* amorphous solid Cu50Si50, quenched from the melt: DFT-PBEsol (remark: a learned potential made the glass) minimum Cu–Cu pair distance r_min 2.36 Å, d_min(Cu–Si) 2.25 Å, minimum Si–Si pair distance r_min 2.29 Å
* AlCu (C2/m), randomly distributed substitutional Al on Cu sites, 24% of Cu sites, equivalent to 12.0 per 100 total lattice sites: DFT-PBEsol smallest nearest-neighbour separation between copper atoms 2.47 Å, minimum Cu–Al nearest-neighbor distance 2.34 Å, smallest nearest-neighbour separation between aluminum atoms 2.48 Å
* AlIr (Pm-3m), randomly distributed substitutional Cu on Al sites, 12% of Al sites, equivalent to 6.1 per 100 total lattice sites: DFT-PBEsol smallest nearest-neighbour separation between copper atoms 2.93 Å, minimum Cu–Al nearest-neighbor distance 2.91 Å, minimum Cu–Ir nearest-neighbor distance 2.55 Å, smallest nearest-neighbour separation between aluminum atoms 2.92 Å, minimum Al–Ir nearest-neighbor distance 2.52 Å, smallest nearest-neighbour separation between iridium atoms 2.95 Å
* NTa2 (P-3m1), randomly distributed substitutional Cu on Ta sites, 5% of Ta sites, equivalent to 3.0 per 100 total lattice sites: DFT-PBEsol smallest nearest-neighbour separation between copper atoms 2.45 Å, minimum Cu–N nearest-neighbor distance 2.39 Å, minimum Cu–Ta nearest-neighbor distance 2.59 Å, smallest nearest-neighbour separation between nitrogen atoms 2.98 Å, minimum N–Ta nearest-neighbor distance 2.06 Å, smallest nearest-neighbour separation between tantalum atoms 2.89 Å
* amorphous solid CuAl2, quenched from the melt: DFT-PBEsol (remark: a learned potential made the glass) minimum Cu–Cu pair distance r_min 2.40 Å, d_min(Cu–Al) 2.36 Å, minimum Al–Al pair distance r_min 2.53 Å